DFT results

Task: estimate the r2SCAN meta-GGA result for orthorhombic W2NiB2 in Immm, orthorhombic.
Answer: elastic shear modulus 210 GPa and E-modulus 525 GPa

Task: estimate the r2SCAN meta-GGA result for Bi3ScS6 in R-3.
Answer: elastic shear modulus 17 GPa and E-modulus 45 GPa